First-principles data

1. monazite-type yttrium phosphate: DFT-r2SCAN net magnetic moment 0.0 μB/atom
2. orthorhombic BiMg₂VO₆ (space group Cmcm, #63): DFT-r2SCAN net magnetic moment 0.0 μB/atom
3. tetragonal MnCo₄Al₅ (space group P4/mmm, #123): DFT-r2SCAN net magnetic moment 0.0 μB/atom
4. monoclinic Li₂CaMgAl₂N₄ (space group P2₁/c, #14): DFT-r2SCAN net magnetic moment 0.0 μB/atom